DFT results

- reaction TiCpCl3* + SiI3* → TiCpCl2* + SiClI3* on Si-terminated C49-TiSi2(021) (axes a < c < b): harmonic transition-state theory on rev-vdW-DF2 (remark: this method missed its lab check on barriers; the surface itself rearranges; only an estimate, as no saddle converged; further bonds break past the saddle) log10 of the reverse rate constant in s⁻¹ at 300 °C, per site at unit coverages 6.4
- elementary step CH₃N(CH₂)CH₂CH(CH₃)O* → CH₃NCH₂CH(CH₃)O* + CH₂* over Al/Cu-terminated CuAl₂(101) (θ phase): harmonic transition-state theory on r2SCAN+rVV10//rev-vdW-DF2 (remark: the same calculation in rev-vdW-DF2 missed its lab check on barriers) log10 of the reverse rate constant in s⁻¹ at 300 °C, per site at unit coverages -1.0
- Si₃H₈* dissociation to SiH₃SiH₂* and SiH₃* on the Si-terminated NiSi₂(111) surface at a precoverage of 8.7 Cl nm⁻², 1.15 nm² cell: harmonic transition-state theory on RPBE//rev-vdW-DF2 (remark: the surface itself rearranges; the layer rearranges into a higher form than its reference, and a lower one may exist; an adsorbed state may be short-lived; no saddle, and the path may rise further) log10 of the reverse rate constant in s⁻¹ at 300 °C, per site at unit coverages 13.1
- the reaction SiH4* → SiH3* + H* on Mo(110) precovered with 1.7 acac per nm², 1.75 nm² cell, acac: acetylacetonate: harmonic transition-state theory on RPBE//rev-vdW-DF2 (remark: an adsorbed state may be short-lived; the search may have missed a lower arrangement of the layer; no saddle, as the path falls straight to the products) log10 of the reverse rate constant in s⁻¹ at 300 °C, per site at unit coverages 7.0
- surface reaction Mo(NH)I(ads) → Mo(HI)N(ads) on Mo/N-terminated β-Mo₂N(001): harmonic transition-state theory on optB88-vdW//rev-vdW-DF2 (remark: the same calculation in rev-vdW-DF2 missed its lab check on barriers; a lower path, on which other bonds change too, may exist) log₁₀ of the backward rate constant kb (s⁻¹) at 300 °C 6.1
- reaction HCl* → Cl* + H* on Si-terminated PtSi(011) (axes b < a < c) precovered with 6.3 Cl per nm², 1.58 nm² cell: harmonic transition-state theory on RPBE//rev-vdW-DF2 (remark: the layer rearranges into a higher form than its reference, and a lower one may exist; the surface itself rearranges) log10 of the reverse rate constant in s⁻¹ at 300 °C, per site at unit coverages 6.4
- decomposition of SiH₃CH₃* to SiH₂CH₃* + H* on Co/Si-terminated CoSi(100) preloaded with 1.9 (EtCp)/nm², 1.56 nm² cell: harmonic transition-state theory on optB88-vdW//rev-vdW-DF2 (remark: the same calculation in rev-vdW-DF2 missed its lab check on clean surfaces' barriers) log10 of the reverse rate constant in s⁻¹ at 300 °C, per site at unit coverages 9.3, log10 of the probability of reaction per impinging gas molecule at 300 °C, provided the layer does not block it 0.0
- the reaction SiH2I2* → SiHI2* + H* on Si-terminated IrSi(011) (axes b < a < c) precovered with 4.4 PF3 per nm², 1.57 nm² cell: harmonic transition-state theory on rev-vdW-DF2 (remark: this method missed its lab check on clean surfaces' barriers; an adsorbed state may be short-lived; the barrier may be too low, as DFT didn't follow the whole path) log10 of the reverse rate constant in s⁻¹ at 300 °C, per site at unit coverages 1.3
- the reaction AlH(CH3)2* → AlH(CH3)* + CH3* on Al-terminated Al3Ta(110) precovered with 8.6 CH3O per nm², 1.4 nm² cell: harmonic transition-state theory on rev-vdW-DF2 (remark: this method missed its lab check on clean surfaces' barriers; the surface itself rearranges; the layer rearranges into a lower form than its reference; an adsorbed state may be short-lived; the layer rearranges into a higher form than its reference, and a lower one may exist; the layer has a lower arrangement that the search missed; only an estimate, as no saddle converged) log10 of the reverse rate constant in s⁻¹ at 300 °C, per site at unit coverages 2.8
- surface reaction AlH(CH₃)₂(ads) → Al(CH₃)₂(ads) + H(ads) on CoAl(110) (Al/Co termination, Al precoverage 14.3 nm⁻²), 0.91 nm² cell: harmonic transition-state theory on r2SCAN+rVV10//rev-vdW-DF2 (remark: the same calculation in rev-vdW-DF2 missed its lab check on clean surfaces' barriers; an adsorbed state may be short-lived; the slab's lower magnetic state isn't used) log10 of the reverse rate constant in s⁻¹ at 300 °C, per site at unit coverages 12.4
- the reaction Rh(hfac)* + H* → Rh* + Hhfac* on Rh(100), Hhfac: hexafluoroacetylacetone (enol), hfac: hexafluoroacetylacetonate: harmonic transition-state theory on optB88-vdW//rev-vdW-DF2 (remark: the same calculation in rev-vdW-DF2 missed its lab check on barriers) log10 of the reverse rate constant in s⁻¹ at 300 °C, per site at unit coverages 4.4
- the reaction Ru(Me-amd)2(CO)2* → Ru(Me-amd)(CO)2* + Me-amd* on Ru(0001), Me-amd: N,N'-dimethylacetamidinate: harmonic transition-state theory on r2SCAN+rVV10//rev-vdW-DF2 (remark: the same calculation in rev-vdW-DF2 missed its lab check on barriers; a ligand is bound by another atom than usual; DFT didn't follow the whole path) log10 of the reverse rate constant in s⁻¹ at 300 °C, per site at unit coverages 4.0
- dissociation of adsorbed Al(C₂H₅)₂I into adsorbed Al(C₂H₅)I and C₂H₅ on the Al-terminated (110) surface of D0₂₃ ZrAl₃: harmonic transition-state theory on optB88-vdW//rev-vdW-DF2 (remark: the same calculation in rev-vdW-DF2 missed its lab check on barriers; no saddle, as the path falls straight to the products; a reactant or product has no intact minimum; further bonds break past the saddle) log10 of the reverse rate constant in s⁻¹ at 300 °C, per site at unit coverages 10.7
- reaction HCl* → Cl* + H* on Ru/Si-terminated CsCl-type RuSi(110) precovered with 3.1 Cl per nm², 0.97 nm² cell: harmonic transition-state theory on rev-vdW-DF2 (remark: this method missed its lab check on clean surfaces' barriers) log10 of the reverse rate constant in s⁻¹ at 300 °C, per site at unit coverages 4.7
- the reaction SiH2I2* → SiH2I* + I* on Ni/Si-terminated NiSi(111) precovered with 7.8 Ni per nm², 1.16 nm² cell: harmonic transition-state theory on r2SCAN+rVV10//rev-vdW-DF2 (remark: the same calculation in rev-vdW-DF2 missed its lab check on clean surfaces' barriers; a bond is so stretched that an adsorbate may be little more than its pieces; the path may rise further; only an estimate, as no saddle converged; further bonds break past the saddle) log10 of the reverse rate constant in s⁻¹ at 300 °C, per site at unit coverages 8.3
- the reaction Ir(cod)(Cp)* + O* → Ir(cyclo[CH2CH2CHCHCH2CHCHCH])(Cp)* + OH* on Ir(100), cod: 1,5-cyclooctadiene: harmonic transition-state theory on r2SCAN+rVV10//rev-vdW-DF2 (remark: the same calculation in rev-vdW-DF2 missed its lab check on barriers; an adsorbate's ring lies on the surface, and has nearly left its metal) log10 of the reverse rate constant in s⁻¹ at 300 °C, per site at unit coverages -32.9